At the LDA level, the (110) surface of intermetallic TiCrIrZn in F4̄3m, No. 216 (6.4 Å thick film) shows a work function of 4.8 eV.
According to PBEsol, the (11-20) surface of Ir2CoPt in R3m (5.4 Å film) has a work function of 5.1 eV.
At the LDA level, Sb substituting for Sn in a sheet of NbSn2S6 (1 in 8) shows a work function of 6.4 eV.
At the HSE06 level, the (100) surface of intermetallic BaZn₂Al₅ in Immm, No. 71 (10.6 Å thick film) shows a work function of 3.6 eV.
At the r2SCAN level, the (101̄0) surface of intermetallic Ti₃TaSn₂ in P3̄m1, No. 164 (4.0 Å thick film) shows a work function of 4.4 eV.
According to HSE06, the (110) surface of intermetallic TaCu₂Zn₃ in P4/mmm, No. 123 (6.0 Å thick film) has a work function of 4.4 eV.
According to r2SCAN, the (101̄0) surface of intermetallic CoAg₂Cu₃ in P3̄m1, No. 164 (9.2 Å thick film) has a work function of 4.3 eV.
At the r2SCAN level, the (110) surface of MgPtAgGa in F-43m (11.1 Å film) shows a work function of 4.4 eV.
According to PBEsol, the (100) surface of intermetallic NbCoAl in Pnma, No. 62 (9.0 Å thick film) has a work function of 4.4 eV.
At the PBEsol level, the (100) surface of intermetallic PdZn₃ in I4/mmm, No. 139 (3.7 Å thick film) shows a work function of 4.2 eV.
At the HSE06 level, the (100) surface of ScNiAlN (scandium nickel aluminum nitride) in P4/nmm, No. 129 (5.0 Å thick film) shows a work function of 3.6 eV.
At the optB88-vdW level, the (001) surface of β-LiSn in I41/amd (10.7 Å film) shows a work function of 3.7 eV.